{"compound": "amorphous indium-zinc oxide (5:1 In:Zn)", "system": "In atom (neighbours O at 2.05, 2.12, 2.15, 2.15, 2.25 and 2.28 Å; nearest metal Zn at 3.18 Å), defect-free, quenched sample 6", "method": "HSE06 ΔSCF on r2SCAN geometries", "remark": "not checked against measurements; a learned potential made the glass", "indium 3d core-level binding energy minus its mean value in the film without defects [eV]": -0.34}